| compound | space group | case | method | remark | result |
|---|---|---|---|---|---|
| CdHgZn6Te8 | Cm | +3% uniaxial strain along [010], other dimensions held | DFT (r2SCAN) | - | calculated bandgap 0.98 eV |
| hexagonal intermetallic Mg2NiAl | P6_3/mmc | uniaxial strain ∥ [1-100]: +0.75% | DFT (r2SCAN) | - | average volume per atom 16.7 Å³/atom |
| hexagonal intermetallic TaAg3Al2 | P6_3/mmc | - | DFT (PBEsol) | without LO-TO splitting | highest-frequency Γ mode without LO–TO splitting 307 cm-1 |
| rhombohedral intermetallic Cu5NiSn2 | R3m | - | DFT (r2SCAN) | - | N(E) within ~0.2 eV of EF 0.296 states/eV per atom |